First-principles data

triclinic C<sub>16</sub>H<sub>10</sub>S<sub>2</sub> (space group P-1) by r2SCAN + spin-orbit coupling => spin splitting of the valence band 0.00 meV, spin-splitting parameter α of the valence band 0.00 eV Å, conduction-band spin splitting 0.00 meV, conduction band spin splitting parameter α<sub>c</sub> 0.00 eV Å